Simulation summary

In2SbAsS6Se2 (P1, no. 1) / vdW-DF-cx (remark: doubtful: it includes the strain energy of another functional's geometry) / mixing energy relative to InAsS3Se and InSbS3Se in the P1 structure 1.872 meV atom⁻¹